First-principles data

formula  symmetry  method  energy per atom referenced to the C222-ordered phase with 100% unlike pairs [meV atom⁻¹]
ZrAg₂Cs₂Se₄  No. 5  r²SCAN  122.9